transition-state theory on PBE0-D3(BJ) gives the gas-phase reaction RuBr3 + SiH4 → RuHBr2 + SiH3Br (remark: not checked against measurements; oxidative addition wasn't searched) a log10 of the reaction frequency per molecule (s⁻¹) in 100 Pa of co-reactant at 200 °C of 3.6, a log10 of the reaction frequency per molecule (s⁻¹) in 100 Pa of co-reactant at 300 °C of 3.5 and a log10 of the reaction frequency per molecule (s⁻¹) in 100 Pa of co-reactant at 400 °C of 3.4. ωB97M-V//ωB97X-D3(BJ) gives the gas-phase dissociative ionization e⁻ + Si(nBu)F3 → SiF3 + nBu⁺ (rearranged) + 2 e⁻ (remark: not checked against measurements) a 0 K thermochemical limit for the reaction of 11.23 eV. r2SCAN+rVV10 gives the removal of one surface atom as GaCl3(g) on a-InGaZnO4 with surface OH (rearranged structure) after OH → Cl exchange at 6.9 sites/nm² (1.16 nm² surface cell) (remark: not checked against measurements; a rebuilt layer, which a real surface needn't reach; an upper bound; one patch of a glass that a learned potential made) a ΔE_removal at the most favorable site found, with any ligands drawn from the surface of 4.41 eV. BEEF-vdW on rescaled rev-vdW-DF2 geometries gives Ge_Co in CoAl(110) (Al/Co-terminated, site depth 4.1 Å) (remark: the same calculation in rev-vdW-DF2 missed its lab check on pure metals) a Ge-for-Co substitutional energy E_subst (reference states: pure solid Ge, pure ferromagnetic solid Co) of 2.74 eV.